Calculated properties

At the derived from the RPA on formation and cohesion (on PBEsol's orbitals) level, the Sr-Sn compound SrSn in Cmcm, orthorhombic shows a formation energy of a compound per Sr atom by the RPA of -1.52 eV.